Computed values

* OH-terminated monoclinic HfO$_2$($\bar{1}$11) (2.3 terminal and 2.3 bridging OH nm⁻²), MoO2Cl2 adsorbed on a full inhibitor layer of butanethiol (bound by BuSH + OH* → C4H9S* + H2O; 3.8 per nm²), less one molecule per cell,, 1.31 nm² cell: transition-state theory on optB88-vdW//r²SCAN+rVV10 (remark: not checked against measurements; with estimated vibrations) Arrhenius activation energy for molecular desorption (400 °C) 1.69 eV, log10 of the molecular desorption rate constant in s⁻¹ at 250 °C 0.8, log10 of the molecular desorption rate constant in s⁻¹ at 400 °C 4.5, log10 of the molecular desorption rate constant in s⁻¹ at 550 °C 6.7